At the ωB97X-D3(BJ) level, gaseous CoCl2(SMe2)⁻ (triplet, anion of: dichloro(dimethyl sulfide)cobalt) shows a Co-Cl distance (center to ligand) of 2.264 Å, a Co-S distance of 2.312 Å, a Cl-Co-Cl angle of 154 degrees and a Cl-Co-S angle of 103 degrees.
At the LDA level, vacancy-compensated Nd-doped HfO₂ in the antipolar Pbca structure, 6.25% Nd on cation sites, 1.56% V_O on O sites (σ = 0, single SQS configuration, Hf₃₀Nd₂O₆₃) (remark: not checked against measurements) shows an energy relative to the polar Pca21 phase of -9.6 meV per formula unit.
At the r2SCAN ΔSCF on HSE06 geometries level, a Si atom (bonded to 4 O at 1.60 to 1.65 Å; 3.4 Å from the defect's centre; 2.3 Å into the amorphous SiO2 from the interface) at interstitial H (charge +1; 2.1 Å into the amorphous SiO2 from the interface) in a stack of amorphous SiO₂ capped with amorphous HfO₂ (remark: atoms' shifts narrowly missed their lab check; one small model of the interface; the frozen core made Si's shifts 12% too large in test molecules; not converged with the cell's size) shows a core-level Si 2p binding-energy shift (relative to the same atom without the defect) of 0.26 eV.
At the r2SCAN+rVV10 level, the reaction RuO4 → RuO3* + O* at a full inhibitor layer of trichloro(propyl)silane (bound by Si(nPr)Cl3 → SiC3H7Cl2* + Cl*; 1.7 per nm²) on bare TiN(100) slab (1.78 nm² of surface per supercell) shows a reacting Ru-O distance at the transition state of 2.78 Å and a reacting O-Ti distance at the transition state of 1.71 Å.
At the PBEsol (partly with r2SCAN force constants) + T-matrix and Boltzmann transport level, interstitial Mn in wurtzite AlN (space group P63mc) (charge +1, no free-carrier scattering, averaged over directions) (remark: the same calculation in r2SCAN missed its lab check on dopants that give free carriers; the defect's scattering is probably a little low) shows a threshold defect concentration (lowering the lattice thermal conductivity at 300 K by 10%) of 1e+19 cm⁻³ and a threshold defect concentration (lowering the lattice thermal conductivity at 300 K by 50%) of 1.2e+20 cm⁻³.
At the r2SCAN+rVV10 level, the band of the rock of CH3 bonded to C (mixed with the C-C stretch of CH3 bonded to C; N-C stretch of CH3 bonded to N; the 3rd highest in wavenumber of 4 such; 2 modes per cell) at the reacting site after the step Hf(NEtMe)4 → Hf(NEtMe)3* + NEtMe* on p(2×2) asymmetric-dimer phase of bare Si(100) (computational cell 1.2 nm² in area) (remark: the product may have lower forms) shows a share of the named motion in the band of 24 %.
At the ωB97M-V with measured sublimation enthalpies and rev-vdW-DF2's formation energy of the solid level, the reaction 2 Ir(EtCp)(cod)(g) + 9 Al(N(CH3)2)3(g) → Ir2Al9(s) + 27 CH3NCH2(g) + 15 C2H4(g) + 9/2 H2(g) (cod: 1,5-cyclooctadiene) (remark: this method missed its lab check) shows a reaction enthalpy at 298 K of 37.53 eV.
According to harmonic transition-state theory on optB88-vdW//rev-vdW-DF2, the reaction cyclo[C(C(CH)(CH2))CCHC(CH2)CHCH]* → cyclo[C(C(C)(CH2))CCHC(CH2)CHCH]* + H* on Ru(10-15) (remark: the same calculation in rev-vdW-DF2 missed its lab check on barriers) has a log10 of the forward rate constant in s⁻¹ (200 °C) of 4.6, a log10 of the forward rate constant in s⁻¹ (300 °C) of 6.2, a log10 of the forward rate constant in s⁻¹ (400 °C) of 7.3 and a log10 of the backward rate constant in s⁻¹ (300 °C, per site at unit coverages) of 3.4.
At the r2SCAN ΔSCF on r2SCAN+rVV10 geometries level, a C atom (in C5HF6O2, which has no bond to the surface; bonded to O and 2 C; one of 2 alike) of reacted hexafluoroacetylacetone (enol) (split into C5HF6O2 (with no bond to the surface) and H (on O)) on hydroxylated alpha-phase Al₂O₃ (0001) with 15.3 × 10¹⁴ bridging OH groups per cm² (coverage = 0.73/nm2) (remark: not checked against measurements; other products may be lower; less sure, as electrons probably drifted into a level that the hole pulls down) shows a core-level C 1s binding-energy shift (relative to C bonded to O and 2 C in gaseous Hhfac, 1.23, 1.43 and 1.54 Å from its heavy neighbours) of -2.82 eV and a final-state (screening) part of the C 1s shift (relative to C bonded to O and 2 C in gaseous Hhfac, 1.23, 1.43 and 1.54 Å from its heavy neighbours) of -1.03 eV.
At the scalar-relativistic r2SCAN level, the isolated neutral Ge–Rb diatomic system (lowest unrestricted SCF solution located) shows an expectation value of S² (0.7 Å apart) of 3.77, an expectation value of S² (0.8 Å apart) of 0.76, an expectation value of S² (0.9 Å apart) of 0.76, an expectation value of S² (1 Å apart) of 0.76, an expectation value of S² (1.1 Å apart) of 0.76 and an expectation value of S² (1.2 Å apart) of 0.76.
According to B2GP-PLYP-D3(BJ)//ωB97X-D3(BJ), the gas-phase ion-pair formation e⁻ + CoMe(CO) → Co(CO)⁺ + CH3⁻ + e⁻ (remark: not checked against measurements) has a thermochemical threshold energy at 0 K of 9.71 eV.
At the GGA-PBEsol level, wurtzite Al0.67Sc0.33N with Ga on 25% of the cation sites (stress-free, one quasi-random Al20Sc16Ga12N48 cell) shows a static permittivity perpendicular to c (at fixed strain) of 10.46 and a static permittivity along c (at fixed strain) of 13.79.
At the PBE0-D3(BJ)//ωB97X-D3(BJ) level, the gas-phase dissociative electron attachment e⁻ + CH2FCH2 → CH2FCH + H⁻ (parent molecule: 2-fluoroethyl radical) (remark: not checked against measurements; a ground state's spin is unsure) shows a thermochemical threshold energy at 0 K of 3.95 eV.
At the r²SCAN level, the Mg-Cl pair (Mg on Cu's site and Cl on Cu's site) in Cu (space group Fm-3m) (108-site supercell, 4.42 Å apart, on lattice sites 4.37 Å apart, sharing 2 host neighbours) (remark: this method missed its lab check on indium's pairs in Cu and Ag) shows a binding energy (positive if they attract) of 0.002 eV.
At the r²SCAN level, Sn migration by the vacancy mechanism in monoclinic HfO2 (space group P21/c) (path: the lowest for long-range travel along one line, on Hf's site, paired with a vacancy of Hf, charge -4) (remark: a rival form or path lies close; not checked against measurements) shows a migration volume (positive if pressure raises the barrier) of -1.2 Å³, a slope of the migration barrier with tensile biaxial strain in the (001) plane of -250 meV/% and a slope of the migration barrier with tensile strain under uniaxial stress along [100] of -111 meV/%.
At the r2SCAN + T-matrix and Boltzmann transport level, Zr on Sn's site in rutile SnO2 (space group P42/mnm) (neutral, 1e20 defects/cm³, averaged over directions) (remark: this method missed its lab check) shows a lattice thermal conductivity at 300 K (free paths limited by boundaries to 20 nm) of 11.6 W/(m K), a lattice thermal conductivity at 300 K (free paths limited by boundaries to 100 nm) of 22.1 W/(m K) and a lattice thermal conductivity at 300 K (free paths limited by boundaries to 1000 nm) of 34.9 W/(m K).
According to r2SCAN+rVV10//rev-vdW-DF2, adsorbed Co(CH₂CHCH₂)(CO) on Co(0001) (remark: the same calculation in rev-vdW-DF2 missed its lab check) has a formation energy (against Co(s), CH4(g), H2O(g) and H2(g)) of 4.40 eV.
According to LAK on r2SCAN geometries, an O atom (bonded to 1 In and 3 Zn; to 1 In and 4 Zn without the defect; 3.40 Å from the defect) at interstitial H (charge +1; as a hydroxyl; nearest metals Zn at 2.3 Å, Zn at 2.3 Å, Zn at 2.5 Å, Zn at 2.5 Å and In at 2.6 Å) in In-Zn-O in the amorphous phase (In:Zn at. ratio 1:3) (remark: such values missed their lab check; a learned potential made the glass) has a quadrupole coupling C_Q of ¹⁷O of -2.14 MHz.
According to ωB97X-D3(BJ), gaseous HfCl3(NMe2)⁻ (doublet, anion of: trichloro(dimethylamido)hafnium) has a zero-point energy of 2.285 eV.
According to PBEsol+SOC + Landauer transport, the bcc Ta(110) / hcp Ru(0001) junction (the lowest in energy of 3 small samples, listed from the bottom up, matched at 9:11 surface cells, strained by up to 0.1%, each crystal's close-packed rows turned from the last one's by 5°, with about 50% of the atoms exchanged at random between the two interfacial planes) (remark: the same calculation in r2SCAN missed its lab check on sharp joins of pure metals; the mixing is imposed, and needn't be stable) has a specific resistance of 0.956 fΩ m², a mean electron reflection probability (incident from the lower Ta) of 62.9 %, a mean electron reflection probability (incident from the upper Ru) of 61.0 % and a Landauer conductance per area of 0.6484 ×10¹⁵ S/m².
According to rev-vdW-DF2//r2SCAN+rVV10, the etch step (*N)2SiF2 + HF(g) → (*N)SiF3 + *NH (HF breaking the Si-N back bond; once the site has reacted with 1 HF; the site also has a dative bond to *NH2) on β-Si3N4(0001) with 6.0 F and 6.0 NH per nm² (1.50 nm² cell) (remark: not checked against measurements; other bonds change too) has a reaction energy (from the separated reactants to the product) of -1.49 eV and a reaction energy (from the separated reactants to the product, at the best site found) of -1.49 eV.
According to PBE0-D3(BJ)/SMD//B3LYP-D4 with 12 explicit outer waters, the displacement of 2 H₂O from [Sn(H₂O)₅]²⁺(aq) by H₃SiO₄⁻(aq) to form [Sn(H₃SiO₄)(H₂O)₃]⁺(aq) (ligand, in any protonation state: silicate) (remark: the same calculation in ωB97M-V/SMD missed its lab check; the method's mean absolute error on like measurements is 2.2 log units) has a log10 of the binding constant at 25 °C of 6.0.
At the PBEsol on rescaled r2SCAN geometries level, B in an interstitial position in orthorhombic RhSi (space group Pnma) (B₂H₆ and H₂ partial pressures of 1 bar each, compound formation neglected) (remark: not checked against measurements) shows a log10 of the solubility in B atoms per host atom (100 °C) of -11.8 and a log10 of the solubility in B atoms per host atom (400 °C) of -4.3.
At the harmonic transition-state theory on RPBE//rev-vdW-DF2 level, Ru(CH₃CH(CH₂)CH₃)Cl(CO)₃* + H* → RuCl(CO)₃* + CH₃CH(CH₃)CH₃* on the Al-terminated RuAl(100) surface shows a log10 of the forward rate constant in s⁻¹ (200 °C, per site at unit coverages) of -3.2, a log10 of the forward rate constant in s⁻¹ (300 °C, per site at unit coverages) of -0.3, a log10 of the forward rate constant in s⁻¹ (400 °C, per site at unit coverages) of 1.8 and a log10 of the backward rate constant in s⁻¹ (300 °C, per site at unit coverages) of -9.3.